Calculated properties

orthorhombic Hf2O8TiW(010) surface (space group Imm2), 10.1 Å thick film by r2SCAN meta-GGA -> DOS within ~0.2 eV of E_F 0.174 states/eV per atom
tetragonal La3MgY2(110) surface (space group P4/mmm), 10.3 Å thick film by r2SCAN meta-GGA -> DOS within ~0.2 eV of E_F 1.449 states/eV per atom
monoclinic CuMn4O8(100) surface (space group C2/m), 11.3 Å thick film by r2SCAN meta-GGA -> DOS within ~0.2 eV of E_F 0.249 states/eV per atom, electron spin polarization in an energy window around E_F 50.50 %, maximum site-projected spin moment 4.045 Bohr magnetons
Nb2Ta5, (101) surface slab, approximately 10 Å thick, {710} in cubic notation, with vanadium replacing the outermost tantalum by DFT (PBEsol) -> DOS within ~0.2 eV of E_F 1.157 states/eV per atom
tetragonal HfSi2Ti2 (space group P4/mbm) by r2SCAN+SOC -> DOS within ~0.2 eV of E_F 0.720 states/eV per atom
tetragonal Mo2TaTi(110) surface (space group P4mm), 11.1 Å thick film by r2SCAN+SOC -> DOS within ~0.2 eV of E_F 0.936 states/eV per atom
cubic CuGaY2 (space group Fm-3m) by HSE06 hybrid DFT -> DOS within ~0.2 eV of E_F 0.512 states/eV per atom, avg. Fermi velocity v_F 3.656 10⁵ m/s
hexagonal As3BaMn3(0001) surface (space group P63/m), 8.2 Å thick film by DFT (PBEsol) -> DOS within ~0.2 eV of E_F 0.687 states/eV per atom, electron spin polarization in an energy window around E_F 48.95 %, maximum site-projected spin moment 0.668 Bohr magnetons
tetragonal Ca2Mg5Y (space group I4/mmm) by DFT-LDA -> DOS within ~0.2 eV of E_F 0.694 states/eV per atom
tetragonal Hf3Si2(101) surface (space group P4/mbm), 8.0 Å thick film by r2SCAN meta-GGA -> DOS within ~0.2 eV of E_F 0.727 states/eV per atom
HfZrCTe (space group P-3m1) by r2SCAN meta-GGA -> DOS within ~0.2 eV of E_F 0.212 states/eV per atom
Fe (space group R-3m), (0001) surface, 7.7 Å film by AM05 -> DOS within ~0.2 eV of E_F 1.474 states/eV per atom, electron spin polarization in an energy window around E_F 7.49 %, maximum site-projected spin moment 1.278 Bohr magnetons